Simulation summary

gas-phase protolysis SiH(CH3)3 + CH3C(O)OH → SiH(CH3)2(OC(CH3)(O)) + CH4 by ωB97X-D3(BJ) → activation entropy at 298 K and 1 bar (from separated reactants, singlet path) -172.7 J/(mol K), zero-point contribution to the activation enthalpy (from separated reactants, singlet path) -4.3 kJ/mol
loss of one H atom from adsorbed CH₃CCHCCH₂ to the surface, forming CH₃CCHCCH* and H*, on Al-terminated NiAl(100) by optB88-vdW//rev-vdW-DF2 (remark: the same calculation in rev-vdW-DF2 missed its lab check) → activation barrier from the adsorbed reactant 1.06 eV
amorphous Al₂O₃ with a surface OH density of 7.2 nm⁻², N atom (bonded to C and W) of intact adsorbed W(NtBu)2(NMe2)2, adsorbed at an areal density of 0.45/nm² by r2SCAN ΔSCF on r2SCAN+rVV10 geometries (remark: not checked against measurements; one small patch, and a learned potential made the glass; the surface is metastable, as it has a lower form; at best metastable, as a reacted form is lower) → core-level N 1s binding-energy shift (relative to N bonded to C and W in gaseous W(NtBu)2(NMe2)2) 0.69 eV, initial-state part of the N 1s shift (relative to N bonded to C and W in gaseous W(NtBu)2(NMe2)2) 1.28 eV, final-state (screening) part of the N 1s shift (relative to N bonded to C and W in gaseous W(NtBu)2(NMe2)2) -0.59 eV
clean GaSb(110), reaction In (adatom) + Ga (top layer) → In (top layer) + Ga (adatom) (incorporation of an adatom), 1.58 nm² cell by RPBE//r2SCAN+rVV10 (remark: not checked against measurements; includes a rearrangement of the surface) → incorporation energy (negative if favourable) 0.36 eV
Al₃Hf in I4/mmm, No. 139, free-standing [100] nanowire (d = 0.62 nm), D022, Al₅Hf₂ per repeat unit, i.e. 7 atoms by r²SCAN (remark: magnetic here, unlike the bulk, perhaps spuriously; another spin state competes) → density of states at the Fermi level 0.290 states/(eV atom)
NbP in I4₁md, No. 109, free-standing [110] nanowire (d = 1.58 nm), 58-atom Nb₂₉P₂₉ repeat unit, axial transport at 300 K by r²SCAN (remark: not checked against measurements; partly reconstructed from the ideal cut; magnetic here, unlike the bulk, perhaps spuriously; functionals differ widely on its moments) → ballistic conductance 4.02 G₀, ballistic conductance per cross-sectional area 0.158 ×10¹⁵ S/m², ratio to the bulk's ballistic conductance per area 2.39, ratio to the bulk's conductivity (at the same constant relaxation time) 0.829, share of the ballistic conductance in the majority spin channel 54 %
the sublimation 1/3 Cu3(C4H2F3N2)3(s) → CuC4F3H2N2(g) (C4H2F3N2 has SMILES FC(F)(F)c1cc[n-]n1), molecular crystal, space group P21/c, 8 formula units per primitive cell by rev-vdW-DF2 (remark: this method missed its lab check on differences between like compounds; this functional's sublimation energies depend on the pseudopotentials) → static sublimation energy (no vibrations) 316.0 kJ/mol, sublimation enthalpy at 298 K (estimated as the static energy minus 2RT) 311.1 kJ/mol
the reaction HfBr4* → HfBr3* + Br* on Hf/N-terminated HfN(100) by RPBE//rev-vdW-DF2 (remark: this method puts whole depositions too far uphill) → reaction energy (each species adsorbed separately) 0.38 eV
Si(100)-(2×1) with every dimer capped by one OH and one H, the OH groups aligned on one side of the row, O atom (in a molecule with no bond to the surface; bonded to H and O; accepting an H bond from O, donating an H bond to O; one of 2 alike) of intact adsorbed H2O2, adsorbed at an areal density of 0.85/nm² by r2SCAN ΔSCF on r2SCAN+rVV10 geometries (remark: not checked against measurements; the surface is metastable, as it has a lower form; at best metastable, as a reacted form is lower; less sure, as electrons probably drifted into a level that the hole pulls down; a charge-transfer final state, so the main line may lie higher) → core-level O 1s binding-energy shift (relative to O bonded to H and O in gaseous H2O2) -3.28 eV, final-state (screening) part of the O 1s shift (relative to O bonded to H and O in gaseous H2O2) -3.26 eV
the reaction WO2Cl2* → WOCl2* + O* on Si-terminated tetragonal WSi2(112) precovered with 18.5 W per nm², 1.24 nm² cell by RPBE//rev-vdW-DF2 (remark: the barrier may be too high, as the path starts above the reactants' lowest state; the surface itself rearranges; the layer is metastable; only an estimate, as no saddle converged; the clean surface's value is doubtful; further bonds break past the saddle) → energy of the transition state less that on the clean surface, both relative to the gas -4.72 eV
F-terminated m-HfO₂(1̄11) (18.3 F nm⁻²), reaction Hf* + F* + CF3COOH(g) → Hf(CF3COO)* + HF(g) at a top Hf atom (originally bonded to 6 F; already out on the surface, 6.3 Å from its lattice site), 1.31 nm² supercell with the surface rebuilt by ωB97M-V//r2SCAN+rVV10 (remark: not checked against measurements; the surface has many rebuilt forms, and lower ones may exist; the surface is metastable, as it has a lower form) → reaction energy of the ligand's uptake -0.41 eV
C in Fd3̄m, No. 227, technetium on a lattice site (Tc_C), charge +1, spin 1, about Td symmetry, nucleus: Tc with 12 C at 1.84 to 2.58 Å, part of the defect and with the most spin by r2SCAN on HSE06 geometries → net spin on the atom (in its Voronoi cell) 1.528 electrons
MoOCl₄* → MoOCl₃* + Cl* on the Si-terminated Mo₃Si(110) surface with 3.0 N(CH₃)₂/nm² preadsorbed, supercell area of 1.35 nm² by harmonic transition-state theory on RPBE//rev-vdW-DF2 (remark: the layer rearranges into a higher form than its reference, and a lower one may exist; may be too fast, as any rise to the separated fragments isn't counted) → log10 of the forward rate constant in s⁻¹ (200 °C) 8.4, log10 of the forward rate constant in s⁻¹ (300 °C) 9.2, log10 of the forward rate constant in s⁻¹ (400 °C) 9.7, log10 of the reaction probability per collision from the gas (300 °C, if the layer doesn't block it) -2.8
the reaction chd* → cyclo[CH2CHCHCHCHCH]* + H* on Mo(110) precovered with 2.7 CH2CHCH2 per nm², 1.12 nm² cell, chd: 1,3-cyclohexadiene by optB88-vdW//rev-vdW-DF2 (remark: the same calculation in rev-vdW-DF2 missed its lab check on clean surfaces' barriers; the layer rearranges into a higher form than its reference, and a lower one may exist) → activation barrier from the adsorbed reactant 0.27 eV, energy of the transition state less that on the clean surface, both relative to the gas 0.65 eV
amorphous In-Ga oxide (In:Ga = 1:5), O atom (bonded to 3 Ga; 2.04 Å from the defect) at interstitial H (charge -1; as a hydroxyl; nearest metals Ga at 2.3 Å, Ga at 2.8 Å, Ga at 2.8 Å, Ga at 2.8 Å and Ga at 3.2 Å) by LAK on r2SCAN geometries (remark: such values missed their lab check; a learned potential made the glass; the structure isn't a minimum in HSE06; metals trap two of the electrons, and in HSE06 such forms are almost never as stable as charge +1; the sign means little, as η is near 1) → quadrupole coupling C_Q of ¹⁷O -3.48 MHz
3C-SiC in F-43m, Zn on Si's site, net spin 3 μB at charge +1 and 2 μB at charge 0 by r²SCAN (remark: the carrier changes its orbital on the way; such barriers missed their lab check, and real ones can be far lower) → Marcus capture barrier (electron capture at charge +1) 2.41 eV, classical capture barrier from the configuration-coordinate curves (hole capture at charge 0) 0.01 eV, Marcus capture barrier (hole capture at charge 0) 0.01 eV
hexafluoroacetylacetone (enol) adsorbed on hydroxylated bixbyite In2O3(111), with 3.4 bridging OH per nm², intact molecule, surface coverage 0.56 nm^-2 by rev-vdW-DF2//r2SCAN+rVV10 (remark: not checked against measurements; at best metastable, as a reacted form is lower in r2SCAN+rVV10) → adsorption energy (negative if bound) -0.94 eV
reaction HfCl₄* + SiI₃* → HfCl₃* + SiClI₃* on Si-terminated HfSi(210) (axes b < c < a) by harmonic transition-state theory on r2SCAN+rVV10//rev-vdW-DF2 (remark: the same calculation in rev-vdW-DF2 missed its lab check on barriers; an adsorbate has partly split; close to its periodic image, so may depend on the cell's size; the barrier may be too low, as DFT didn't follow the whole path; a much lower path may exist) → log10 of the forward rate constant in s⁻¹ (200 °C, per site at unit coverages) -6.6, log10 of the forward rate constant in s⁻¹ (300 °C, per site at unit coverages) -3.3, log10 of the forward rate constant in s⁻¹ (400 °C, per site at unit coverages) -0.9
β-Si₃N₄ (0001) facet functionalized with OH at 6.0/nm² and NH at 6.0/nm², Hf atom (in C12H33HfN4; bonded to 4 N, and to O of the surface) of reacted Hf(NEtMe)4 (turned into C12H33HfN4 (with H from the slab, on O)), adsorbed at an areal density of 0.67/nm² by HSE06 ΔSCF on r2SCAN+rVV10 geometries (remark: not checked against measurements; the surface is metastable, as it has a lower form; other products may be lower; less sure for a transition metal in a compound) → core-level Hf 4f7/2 binding-energy shift (relative to Hf bonded to 4 N in gaseous Hf(NEtMe)4) 1.27 eV
hafnium substituting for gallium near the interface of amorphous Al₂O₃ on amorphous InGaZnO₄, 0.4 Å into the amorphous InGaZnO4 from interface 2, at a site bonded to 5 O, Fermi level at the VBM of amorphous InGaZnO4, against hcp Hf and α-Ga by r²SCAN (remark: one site in one model; not checked against measurements) → formation energy (charge +1) -6.64 eV
Sn-O bond breaking by HF₂⁻(aq) in SnO₂ modeled as a Sn(OH)₂F-OSn(OH)₃ cluster, microsolvated by 3 extra waters, 1 mol/L etchant, metal binds the entering ligand first by ωB97M-V/SMD//B3LYP-D4 (remark: this method missed its lab check; includes the metal's uptake of water; the metal may hold too few waters; forms with a further bridge, which can be much lower, were left out) → Gibbs energy of the reactant complex relative to the separated reactants (25 °C) -104.9 kJ/mol, Gibbs energy of the first transition state relative to the separated reactants (Sn-F forms and H transfer, 25 °C) -87.2 kJ/mol, Gibbs energy of the first intermediate relative to the separated reactants (with the bond whole and a new group other than water on the metal, 25 °C) -133.7 kJ/mol, Gibbs energy of the second transition state relative to the separated reactants (Sn-F forms and H transfer, 25 °C) -95.2 kJ/mol, Gibbs energy of the second intermediate relative to the separated reactants (with the bond whole and a new group other than water on the metal, 25 °C) -174.9 kJ/mol, Gibbs energy of the third transition state relative to the separated reactants (Sn-O forms and Sn-O breaks, 25 °C) -97.5 kJ/mol
InGaZnO₄ in the R3m structure with 11.1% Mn occupancy of the Ga positions (dopant density 1.4×10²¹ cm⁻³), Ga/Zn layer-ordered crystal, periodic neutral dopants, pristine r2SCAN cell, no SOC by LAK on r2SCAN geometries (remark: not checked against measurements; the valence band edge is ill-defined) → calculated mean energy of the majority-spin impurity band in the gap (above the valence band edge) 0.09 eV, calculated bottom of the majority-spin impurity band in the gap (above the valence band edge) 0.01 eV, calculated top of the majority-spin impurity band in the gap (above the valence band edge) 0.15 eV, filling of the majority-spin impurity band in the gap 100 %, share on Mn of the majority-spin impurity band in the gap 46 %, share on Mn's neighbors of the majority-spin impurity band in the gap 24 %
tin-doped cubic BN (space group F-43m), 1.56% B-site substitution, 1.3×10²¹ cm⁻³, non-SOC calculation, ordered array of neutral impurities, host at its undoped r2SCAN lattice constants by r²SCAN (remark: not checked against measurements) → Fermi level above the conduction band edge (undoped host with as many electrons in jellium) 0.481 eV
bare (100) surface of TiN, ordered monolayer of the thiol C6H5F9S (R-SH → RS* + ½ H2, R = 1H,1H,2H,2H-perfluorohexyl), molecular coverage 3.74 nm⁻², 2 per periodic cell by rev-vdW-DF2 (remark: this kind of calculation missed its lab check; such tilts were far too large) → mean tilt of the tails from the surface normal 29 degrees
monoclinic ZrO₂, carbon incorporated on the oxygen sublattice (C_O), oxygen site having 4 zirconium neighbours, mean distance 2.21 Å, excess of spin-up over spin-down worth 1 μB at charge +1 and 0 μB at charge 0, charge +1 relaxed to a metastable form by DD-r2SCAN + one-dimensional multiphonon theory with HSE06 coupling (remark: one charge is never the lowest (negative U); other routes probably dominate; depends on where the coupling is taken; such values missed their lab check badly, and real capture can be far faster) → direct multiphonon capture cross-section at 300 K (electron capture at charge +1) 1.3e-18 cm²
zinc blende AlN with P on 2.08% of the anion sites, stress-free, Al48PN47 cell by r2SCAN+rVV10 → mean Bader charge of Al 2.49 e, mean Bader charge of N -2.49 e, mean Bader charge of P -2.35 e
Sc/H co-doped Hf₀.₅Zr₀.₅O₂ (antipolar o-phase, Pbca, 6.25% Sc on cation sites, 3.12% H on anion sites), fully relaxed, single Hf₁₅Zr₁₅Sc₂O₆₂H₂ SQS by r2SCAN+rVV10 → effective coordination number of Sc 6.8, mean bond length of Sc 2.152 Å, effective coordination number of Hf 6.9, mean bond length of Hf 2.133 Å, effective coordination number of Zr 6.8, mean bond length of Zr 2.144 Å
hexagonal La2O3 in P-3m1, N on O's site next to Sr on La's site, charge +3, at a 4-fold site of O, C1 but nearly Cs symmetry, local vibrational mode: the highest of 3 by r²SCAN (remark: its lab check passed, but had no case like this) → harmonic wavenumber 1084 cm-1, harmonic wavenumber (¹⁵N in place of ¹⁴N at the defect's N) 1063 cm-1
a-In-Ga-O (cation ratio In:Ga = 1:2), O atom (bonded to 1 In and 2 Ga; 3.85 Å from the defect) at an O vacancy holding two H (charge 0; as two H on metals; the missing O was bonded to 3 Ga; nearest metals Ga at 1.9 Å, Ga at 2.3 Å, Ga at 2.4 Å, Ga at 2.9 Å and Ga at 3.0 Å) by r²SCAN (remark: such values missed their lab check; a learned potential made the glass) → quadrupole coupling C_Q of ¹⁷O 5.24 MHz, field-gradient asymmetry η 0.11
V_Si near the interface of SiO₂ on the 4H polytype of SiC, (112̄0) face, 5.3 Å into the 4H-SiC from interface 1, at a site bonded to 4 C, Fermi level at the VBM of 4H-SiC, against Si by HISS (remark: one site in one model; not checked against measurements) → formation energy (charge -1) 9.96 eV, formation energy (charge -2) 12.81 eV, formation energy (charge -3) 15.99 eV, formation energy (charge -4) 19.76 eV
anatase TiO₂ co-doped with 1 Gd substituting for Ti and 1 interstitial H per 16 formula units, lowest-energy configuration found, zero stress, space group Pm by r2SCAN+rVV10 (remark: not checked against measurements) → shortest lattice constant 3.792 Å, middle lattice constant 3.802 Å, longest lattice constant 9.760 Å, volume per formula unit 35.18 Å³, largest displacement from an ideal site 0.61 Å
reaction Ir(MeCp)(cod)* → Ir(cyclo[C(CH2)CHCHCHCH])(cod)* + H* on Ir(211) precovered with 7.7 NH per nm², 1.82 nm² cell, cod: 1,5-cyclooctadiene by optB88-vdW//rev-vdW-DF2 (remark: the same calculation in rev-vdW-DF2 missed its lab check on clean surfaces' barriers) → activation barrier from the adsorbed reactant 1.53 eV, energy of the transition state relative to the gas-phase reactant 0.27 eV